Computed values

formula; symmetry; system; experiment; theory; remark; result
Ir4CuAlGa2; Amm2; -; -; DFT-PBEsol; -; "N(E) within ~0.4 eV of E_F 0.388 states/eV per atom; enthalpy of mixing ΔH_mix from the I4/mmm end members Ir4CuGa3 and Ir4CuAl3 1.449 meV atom⁻¹"
Nb6WZn; I4/mmm; Ga substituting for Zn, 1 in every 4 substituted; -; PET-OMAD-S (machine-learned potential); -; ΔE_sub -0.6 eV
VW4Si10; Fmmm; (001) facet, film thickness 11.3 Å; -; DFT-PBEsol; -; E_vac − E_F 4.4 eV
RaAg2SiSe4; I222; (001) facet, film thickness 4.2 Å; -; DFT-HSE06; -; calculated minimum direct band gap 3.056 eV
Ta6WMo; I4/mmm; (100) facet, film thickness 11.4 Å; -; DFT-PBEsol; -; surface energy 2.8 J m-2
ZnAl2O4 spinel; Fd-3m; Sn substituting for Zn, 1 in 8; -; DFT-HSE06; -; "calculated max. energy gap near E_F 3.357 eV; calculated HOMO-LUMO energy gap ΔE_HL 2.726 eV"
Ta6Cu3Pd; Amm2; -; -; PET-MAD-S 1.6 (machine-learned potential); -; heat of formation -0.1 eV/atom
GeRhTe3; -; sheet; -; EV93; -; EA 3.8 eV
Cs2Zn2STe2; C2/m; (110) facet, film thickness 8.2 Å; -; HSEsol; -; calculated band gap 3.0 eV
LaRu2Sb2; Cmme; Pt substituting for Ru (5-fold site), 1 in every 12 substituted; -; r2SCAN-L; -; N(E) within ~0.4 eV of E_F 0.595 states/eV per atom
nickel diselenide (NiSe2); I41/amd; -; -; PBEsol+DMFT; -; calculated band gap 0.0 eV
α-BiSeO3Cl; -; neutral interstitial F atom, simulation box of 24 atoms; -; DD-r2SCANH; -; "calculated max. energy gap near E_F 3.684 eV; net μ_spin per cell 1 μB; maximum local spin moment 0.253 μB"
strontium zincate (SrZnO2); Pna21; (100) facet, film thickness 9.4 Å; -; DFT-PBEsol; -; EA 1.7 eV
RuPd3Ge4; Pm; -; -; DFT-HSE06; doubtful: it includes the strain energy of another functional's geometry; heat of formation -0.5 eV/atom
Ti2IrRh; Cmcm; (001) surface, 6.4 Å film; -; BEEF-vdW; -; E_vac − E_F 4.6 eV
Mn3Fe2Ge3; Fmmm; -; -; PBEsol+DMFT; -; "long-time d-shell moment in the paramagnet (maximum over sites) 2.685 μB; largest instantaneous d-shell moment m_inst 3.025 μB"
LaY2Pd9; P4/mmm; neutral interstitial N atom, 24-atom supercell, elemental reference states; -; vdW-DF3-opt1; doubtful: it includes the strain energy of another functional's geometry; E_f 1.2 eV
Ag4SiSe4; Cm; -; -; DFT-r2SCAN; -; V/N 23 Å3/atom
Sn4GeS4Se6; Cm; -; -; DFT (LDA); doubtful: it includes the strain energy of another functional's geometry; heat of formation -0.3 eV/atom
Pb6Se5; C2/m; Ga substituting for Pb (site 2 of 2), 1 in every 18 substituted; -; PET-OMat-S (machine-learned potential); -; ΔE_sub 0.2 eV
Cr6Rh5Pt; Immm; (001) facet, film thickness 16.7 Å; -; DFT-PBEsol; doubtful; E_vac − E_F 4.8 eV
andalusite (Al2SiO5); -; Li substituting for Si, 1 in every 4 substituted; undoped Al2SiO5 (andalusite, Pnnm): band gap 9.2 eV (300 K, normal-incidence specular reflectance); DFT-HSE06; -; "calculated max. energy gap near E_F 4.189 eV; calculated HOMO-LUMO energy gap ΔE_HL 1.903 eV; net μ_spin per cell 3 μB; maximum local spin moment 0.732 μB"
Ga4BP4Sb; R3m; -; -; DFT-HSE06; -; N(E) within ~0.2 eV of E_F 0.040 states/eV per atom
Mg2Zn3SSe4; Cm; -; -; PET-OMat-S (machine-learned potential); -; bulk modulus K 53 GPa